According to rev-vdW-DF2, the reaction Rh(C2H4)2(Cp)* → Rh(C2H4)(Cp)* + C2H4* on Rh(111) (remark: this method missed its lab check; a lower path, on which other bonds change too, may exist) has an ETS − EIS, with the adsorbed reactant as initial state of 1.56 eV and an apparent activation energy relative to the gas-phase reactant of 0.16 eV. According to r²SCAN+rVV10//rev-vdW-DF2, the H-transfer step from adsorbed CH3CH(CH3)OH to the Ru(0001) surface, CH3CH(CH3)OH* → CH3CH(CH3)O* + H* (remark: the same calculation in rev-vdW-DF2 missed its lab check) has an ETS − EIS, with the adsorbed reactant as initial state of 0.75 eV and an apparent activation energy relative to the gas-phase reactant of -0.36 eV. According to rev-vdW-DF2, the I-transfer step from adsorbed MoOI to the Mo(110) surface, MoOI* → MoO* + I* (remark: this method missed its lab check) has an ETS − EIS, with the adsorbed reactant as initial state of 0.33 eV.